| Crystal | Space group | Method | RPA energy relative to competing phases [meV per atom] |
|---|---|---|---|
| Ge2 Ni1 | No. 64 | the RPA on the rivals' mixture (on r²SCAN's orbitals) | 86 |
| Be2 Ga1 N5 Si2 | No. 9 | the RPA on the rivals' mixture (on r²SCAN's orbitals) | 35 |
| As3 B4 P1 | No. 31 | the RPA on the rivals' mixture (on r²SCAN's orbitals) | -8 |
| Hf1 Li2 N3 Sc1 | No. 11 | the RPA on the rivals' mixture (on r²SCAN's orbitals) | 7 |